Calculated properties

## SnPtSeS3, ultrathin sheet
r²SCAN results
mixing enthalpy ΔH_mix with respect to SnPtSe4 and SnPtS4 in the same 2D structure: -2.428 meV per atom